Simulation summary

Compound & System & Method & Remark & Arrhenius activation energy of molecular desorption at 400 °C [eV] & log10(A$_{des}$ / s⁻¹) for molecular desorption at 400 °C & log10 of the rate coefficient for molecular desorption in s⁻¹ at 250 °C & log10 of the rate coefficient for molecular desorption in s⁻¹ at 400 °C & log10 of the rate coefficient for molecular desorption in s⁻¹ at 550 °C \\
\hline
bare Cu(110) & MoO2Cl2 adsorbed on a full inhibitor layer of (dimethylamino)trimethylsilane (bound by SiMe3(NMe2) → SiC5H14N* + ½ H2; 1.9 per nm²), 1.08 nm² cell & transition-state theory on r²SCAN+rVV10 & not checked against measurements; with estimated vibrations & 1.67 & 17.2 & 1.0 & 4.6 & 6.9 \\